crystal	space group	system	functional	remark	result
gas-phase reaction LaF2 → LaF + F	-	-	ωB97M(2)//PBE0-D3(BJ)	not checked against measurements	BDE_298 640.4 kJ mol⁻¹
amorphous InGaZnO4 (cooled at 3 K/ps)	-	O atom (bonded to 1 In and 2 Ga; 2.84 Å from the defect) at an O vacancy holding one H (charge -1; as H on metal; the missing O was bonded to 1 In, 1 Ga and 1 Zn; nearest metals In at 1.7 Å, Ga at 1.8 Å, Zn at 2.1 Å, Zn at 2.8 Å and Ga at 3.1 Å)	DFT (r2SCAN)	such values missed their lab check; a learned potential made the glass; metals trap two of the electrons, and in HSE06 such forms are almost never as stable as charge +1	¹⁷O quadrupole coupling constant (C_Q) 3.87 MHz; electric field gradient asymmetry parameter 0.27
α-cristobalite SiO2(101) with 4.9 single silanols per nm²	-	etch step (*O)3TiF + HF(g) + H2O(g) → (*O)2TiF2···*OH + H2O(g) (HF adding across the Ti-O back bond, with H2O as the proton's relay; Ti in place of the reacting Si atom), 1.63 nm² cell	r2SCAN+rVV10	this method missed its lab check on barriers; a lower adsorbed state, with the proton already passed, may exist	E(TS) − E(adsorbed reactants) 0.20 eV
aqueous-phase HF attack on a Ge(GeH3)3–H cluster representing germanium with cleavage of the Ge–H bond	-	explicit solvation by 3 extra waters, 1 molar etchant, direct channel, not via an adduct	ωB97M-V/SMD//B3LYP-D4	this method missed its lab check; ωB97M-V's barriers for Ge and SiGe are far above those from measured etch rates	maximum Gibbs energy rise from the reactants or any minimum to a later transition state at 25 °C 148.5 kJ mol⁻¹; common logarithm of the transition-state theory (TST) rate per bond per second in 1 molar etchant at 25 °C -13.2; log k2 (Eyring, per bond, k2 in M⁻¹ s⁻¹, 25 °C, infinite dilution) -13.2
otherwise H-passivated Si(001)-2×1 surface with Ge as the topmost atomic layer	-	reaction SiH2* → Si* + H2(g) (elimination from an adsorbed fragment; the group's H leaves with one of its own H atoms) bridging neighbouring atoms of two dimers in one row (Ge and Ge), A = 2.36 nm² per surface cell	RPBE//r2SCAN+rVV10	not checked against measurements	overall reaction energy, products separated 0.94 eV; reaction energy with products still adsorbed 0.95 eV; E_des (product) -0.01 eV
hydroxylated m-ZrO2(-111), OH_br density = 4.5 nm⁻² (br = bridging)	-	reaction O-H* + MoO2Cl2 → O-MoO2Cl* + HCl (first ligand exchange), A = 1.33 nm² per surface cell	r2SCAN+rVV10	not checked against measurements	ΔE_ads before reaction (negative if bound) -2.58 eV; energy of reaction between isolated reactants and isolated products -1.97 eV; reaction energy to the adsorbed product state, referenced to the separated reactants, before desorption -2.36 eV; E_des (product) 0.39 eV
hydrogenated a-SiCN containing 39 atom % H (Si36N22C28H54 supercell)	-	reaction Si-N + H2S → Si-SH + H-N of one molecule with one Si-N bond, one site chosen for a low TS, d(Si–N) = 1.77 Å, neighbors: 2 N + 2 C (attacked Si), 1 H + 2 Si (leaving N), angles to the bond at N = 116°, 118°	r2SCAN on r2SCAN+rVV10 geometries	not checked against measurements; the glass is a bond-switching model	ΔE(free molecule + empty glass → pre-reaction complex) -0.16 eV
gallium(III) nitride	P63mc, no. 186	interstitial Ni at the core of the pure screw threading dislocation with b = [0001], screw dislocation, b = [0001], line parallel to b, lowest-energy core configuration found, 1 defect per 10.4 Å of dislocation length	HSE06 on r2SCAN geometries	the same calculation in r2SCAN missed its lab check in Si	defect–dislocation binding energy at EF = EV + 1.36 eV, positive for attraction 3.45 eV; defect–dislocation binding energy at EF = EV + 3.07 eV, positive for attraction 4.63 eV